Calculated properties

crystal; symmetry; case; theory; remark; result; lab value
hexagonal-diamond Ge; P63/mmc; (10-10) surface, slab thickness 6.9 Å, H-passivated; DFT (PBEsol); -; ionization energy 4.44 eV; -
TiO2; Pnma; (001) surface, 13.5 Å thick; SevenNet-l3i5 (machine-learned potential); doubtful; surface energy 0.75 J m⁻²; TiO2 (rutile, P42/mnm): mean surface energy = 2.2 J/m² (calorimetry)
MgZnSe2; R3m; (11-20) surface, 4.1 Å thick; PBE+D3; -; electron affinity χ 3.10 eV; -
Au2Ag; -; (0001) film, about 14 Å thick ({111} on the underlying cubic axes), with Pd for the outermost Au; DFT (PBEsol); -; work function Φ 5.33 eV; -